{"compound": "hexagonal ScNi3Cu2", "space_group": "P63mc, no. 186", "method": "r2SCAN", "modulus of elasticity in shear [GPa]": 61, "E [GPa]": 162}
{"compound": "LiHg2GaSe4", "space_group": "Pna21", "method": "r2SCAN", "net magnetization [Bohr magnetons per atom]": 0.00}
{"compound": "orthorhombic LuScPd", "space_group": "Pnma, no. 62", "method": "r2SCAN", "modulus of elasticity in shear [GPa]": 23, "E [GPa]": 64}
{"compound": "monoclinic Ba12Sr4Ca7GeMo8O48(110) slab", "space_group": "Cm, no. 8", "method": "r2SCAN", "γ_surf [J/m2]": 0.92}
{"compound": "rhombohedral Ge2SiN4", "space_group": "R-3, no. 148", "system": "aluminum replacing silicon (AlSi)", "method": "the study of a defect (r2SCAN, against HSE06's band edges)", "E_f(defect) at EF = (EV + EC)/2 for the most favorable chemical potentials [eV]": 0.62}
{"compound": "hexagonal La3InTh2N4", "space_group": "P63/mmc, no. 194", "method": "r2SCAN", "E_form [eV per atom]": -1.40}
{"compound": "monoclinic Ba4Cu5Ag(401) slab", "space_group": "C2/m, no. 12", "method": "r2SCAN", "γ_surf [J/m2]": 0.37}
{"compound": "SnGeTe2", "space_group": "Pm", "system": "(110) surface", "method": "r2SCAN+rVV10", "γ_surf [J/m2]": 0.32}
{"compound": "trigonal NaY2BiS2(0001) slab", "space_group": "P-3m1, no. 164", "method": "r2SCAN", "remark": "may be polar", "γ_surf [J/m2]": 0.78}
{"compound": "CsSc3Te5", "space_group": "C2/m", "method": "r2SCAN+rVV10", "bulk modulus B [GPa]": 31}
{"compound": "tetragonal La2SiO3S2(110) slab", "space_group": "I4/m, no. 87", "method": "r2SCAN", "γ_surf [J/m2]": 0.76}
{"compound": "Ta10As3Se2", "space_group": "Cmme", "method": "r2SCAN", "volume [Å3/atom]": 18.6}